DFT results

r²SCAN gives CaPdIn2 (Cmcm, #63) a r2SCAN square-wire resistivity ρ (w = 8 nm, T = 300 K, any SOC correction included) of 25.5 μΩ cm, an electron Drude lifetime τD at T = 300 K from r2SCAN, with spin–orbit correction if any of 13.1 fs, a phonon-limited resistivity at 77 K from the Ziman formula (r2SCAN, including any spin-orbit correction) of 3.14 μΩ cm, a r2SCAN plasma energy including any spin-orbit correction of 4.87 eV, a temperature coefficient of the phonon-limited resistivity at 300 K (r2SCAN, with any spin-orbit correction) of 0.347 % per K and a resistivity along the most resistive direction divided by that along the least resistive (r²SCAN, any spin-orbit correction included) of 1.80.

r²SCAN gives Sc2AsSe (P63/mmc) a r2SCAN square-wire resistivity ρ (w = 8 nm, T = 300 K, any SOC correction included) of 31.9 μΩ cm, an electron Drude lifetime τD at T = 300 K from r2SCAN, with spin–orbit correction if any of 14.1 fs, a phonon-limited resistivity at 77 K from the Ziman formula (r2SCAN, including any spin-orbit correction) of 2.99 μΩ cm, a r2SCAN plasma energy including any spin-orbit correction of 3.61 eV, a temperature coefficient of resistivity (TCR) due to electron-phonon scattering at 300 K of 0.381 % per K and a resistivity along the most resistive direction divided by that along the least resistive (r²SCAN, any spin-orbit correction included) of 3.86.

r²SCAN predicts that C15 LaRh2 (Fd-3m, #227) has a r2SCAN square-wire resistivity ρ (w = 8 nm, T = 300 K, any SOC correction included) of 53.8 μΩ cm, an electron Drude lifetime τD at T = 300 K from r2SCAN, with spin–orbit correction if any of 13.3 fs, a phonon-limited resistivity at 77 K from the Ziman formula (r2SCAN, including any spin-orbit correction) of 5.24 μΩ cm, a plasma energy ħω_p (r2SCAN) of 3.66 eV, a temperature coefficient of the phonon-limited resistivity at 300 K (r2SCAN, with any spin-orbit correction) of 0.349 % per K and a resistivity along the most resistive direction divided by that along the least resistive (r²SCAN, any spin-orbit correction included) of 1.00.

r²SCAN gives Ca2RhZn6 (P-3m1, #164) a r2SCAN square-wire resistivity ρ (w = 8 nm, T = 300 K, any SOC correction included) of 40.4 μΩ cm, an electron Drude lifetime τD at T = 300 K from r2SCAN, with spin–orbit correction if any of 9.6 fs, a phonon-limited resistivity at 77 K from the Ziman formula (r2SCAN, including any spin-orbit correction) of 4.39 μΩ cm, a r2SCAN plasma energy including any spin-orbit correction of 4.72 eV, a temperature coefficient of the phonon-limited resistivity at 300 K (r2SCAN, with any spin-orbit correction) of 0.350 % per K and a resistivity along the most resistive direction divided by that along the least resistive (r²SCAN, any spin-orbit correction included) of 1.07.

r²SCAN predicts that Zr2N (P4_2/mnm, #136) has a r2SCAN square-wire resistivity ρ (w = 8 nm, T = 300 K, any SOC correction included) of 22.3 μΩ cm, an electron Drude lifetime τD at T = 300 K from r2SCAN, with spin–orbit correction if any of 11.3 fs, a phonon-limited resistivity at 77 K from the Ziman formula (r2SCAN, including any spin-orbit correction) of 2.68 μΩ cm, a r2SCAN plasma energy including any spin-orbit correction of 3.98 eV, a temperature coefficient of the phonon-limited resistivity at 300 K (r2SCAN, with any spin-orbit correction) of 0.420 % per K and a resistivity along the most resistive direction divided by that along the least resistive (r²SCAN, any spin-orbit correction included) of 2.81.

r²SCAN predicts that tetragonal Nb4N3 has a r2SCAN square-wire resistivity ρ (w = 8 nm, T = 300 K, any SOC correction included) of 45.6 μΩ cm, an electron Drude lifetime τD at T = 300 K from r2SCAN, with spin–orbit correction if any of 4.5 fs, a phonon-limited resistivity at 77 K from the Ziman formula (r2SCAN, including any spin-orbit correction) of 5.20 μΩ cm, a r2SCAN plasma energy including any spin-orbit correction of 5.51 eV, a temperature coefficient of resistivity (TCR) due to electron-phonon scattering at 300 K of 0.383 % per K and a resistivity along the most resistive direction divided by that along the least resistive (r²SCAN, any spin-orbit correction included) of 1.29.

r²SCAN gives La5Ni6In11 (Cmmm, #65) a r2SCAN square-wire resistivity ρ (w = 8 nm, T = 300 K, any SOC correction included) of 39.3 μΩ cm, a Drude scattering time τ at 300 K of 21.1 fs, a phonon-limited resistivity at 77 K from the Ziman formula (r2SCAN, including any spin-orbit correction) of 11.18 μΩ cm, a plasma energy ħω_p (r2SCAN) of 2.02 eV, a temperature coefficient of the phonon-limited resistivity at 300 K (r2SCAN, with any spin-orbit correction) of 0.348 % per K and a resistivity along the most resistive direction divided by that along the least resistive (r²SCAN, any spin-orbit correction included) of 5.99.

r²SCAN gives Mo2CdC (P6_3/mmc, #194) a r2SCAN square-wire resistivity ρ (w = 8 nm, T = 300 K, any SOC correction included) of 46.2 μΩ cm, an electron Drude lifetime τD at T = 300 K from r2SCAN, with spin–orbit correction if any of 6.3 fs, a phonon-limited resistivity at 77 K from the Ziman formula (r2SCAN, including any spin-orbit correction) of 5.18 μΩ cm, a r2SCAN plasma energy including any spin-orbit correction of 4.27 eV, a temperature coefficient of the phonon-limited resistivity at 300 K (r2SCAN, with any spin-orbit correction) of 0.412 % per K and a resistivity along the most resistive direction divided by that along the least resistive (r²SCAN, any spin-orbit correction included) of 1.74.

r²SCAN gives Ti8C3N4 (C2/m, #12) a r2SCAN square-wire resistivity ρ (w = 8 nm, T = 300 K, any SOC correction included) of 33.1 μΩ cm, an electron Drude lifetime τD at T = 300 K from r2SCAN, with spin–orbit correction if any of 16.1 fs, a ρph(77 K) from Ziman's resistivity formula of 1.13 μΩ cm, a r2SCAN plasma energy including any spin-orbit correction of 3.71 eV, a temperature coefficient of the phonon-limited resistivity at 300 K (r2SCAN, with any spin-orbit correction) of 0.492 % per K and a resistivity along the most resistive direction divided by that along the least resistive (r²SCAN, any spin-orbit correction included) of 1.22.

r²SCAN predicts that Er2CuS (Cmcm) has a r2SCAN square-wire resistivity ρ (w = 8 nm, T = 300 K, any SOC correction included) of 37.4 μΩ cm, an electron Drude lifetime τD at T = 300 K from r2SCAN, with spin–orbit correction if any of 11.4 fs, a phonon-limited resistivity at 77 K from the Ziman formula (r2SCAN, including any spin-orbit correction) of 6.49 μΩ cm, a plasma energy ħω_p (r2SCAN) of 3.55 eV, a temperature coefficient of the phonon-limited resistivity at 300 K (r2SCAN, with any spin-orbit correction) of 0.352 % per K and a resistivity along the most resistive direction divided by that along the least resistive (r²SCAN, any spin-orbit correction included) of 4.09.

r²SCAN predicts that AlB2-type VB2 (P6/mmm) (spin-orbit: if heavy) has a r2SCAN square-wire resistivity ρ (w = 8 nm, T = 300 K, any SOC correction included) of 13.8 μΩ cm.

r²SCAN gives Nb3B3C (Cmcm) a r2SCAN square-wire resistivity ρ (w = 8 nm, T = 300 K, any SOC correction included) of 39.6 μΩ cm, an electron Drude lifetime τD at T = 300 K from r2SCAN, with spin–orbit correction if any of 9.7 fs, a phonon-limited resistivity at 77 K from the Ziman formula (r2SCAN, including any spin-orbit correction) of 3.63 μΩ cm, a r2SCAN plasma energy including any spin-orbit correction of 4.12 eV, a temperature coefficient of the phonon-limited resistivity at 300 K (r2SCAN, with any spin-orbit correction) of 0.412 % per K and a maximum-to-minimum directional resistivity ratio of 2.34.